Y2NP (R-3m, rhombohedral), [1-100] axis strained uniaxially by +0.8%
functional: PBEsol
mean lateral strain ε_lat: -0.217 %

Ti4C3N (Pm-3m), +1.6% biaxial strain in the (001) plane
functional: r2SCAN
average DOS within approximately ±0.2 eV of the Fermi level: 0.208 states/eV per atom

FeCo5 (P-3m1, trigonal)
functional: PBE
formation energy per atom: 0.0 eV atom⁻¹

cubic Rb2AgSbCl6
functional: optB88-vdW
electron effective mass m*: 0.36 m₀

CuPt-ordered InAlP2 (R3m)
functional: PBE
remark: without LO-TO splitting
ω_max(Γ): 408 1/cm

Hf4ZnSi (I422), -1% uniaxial strain along [110]
functional: PBE
average volume per atom: 19 Å³/atom

CsPbI3 (P4/mbm), -2% biaxial strain in the (001) plane
functional: PET-MAD-S 1.6+D3(BJ) (machine-learned potential)
energy relative to the unstrained structure: 4.397 meV/atom
direction-averaged in-plane stress σip (positive for tension): -0.792 GPa

B2NP (R3m, rhombohedral)
functional: WC
average volume per atom: 9 Å³/atom